DFT results

* Bi$_{2}$STeI$_{2}$, Br on the I site (site 2 of 2) in a sheet, 1 out of 12: DFT (r2SCAN) calculated maximum bandgap in the neighbourhood of the Fermi energy 1.704 eV, calculated energy gap between occupied and unoccupied states 1.704 eV
* two-layer pseudowollastonite (CaSiO3) (space group C2/c), Sb substituting for Si (site 1 of 2), 1 in 6: DD-r2SCANH calculated maximum bandgap in the neighbourhood of the Fermi energy 4.295 eV, calculated energy gap between occupied and unoccupied states 4.295 eV, net spin magnetisation per cell 1 μ_B, maximum spin magnetic moment on a single atom 0.286 μ_B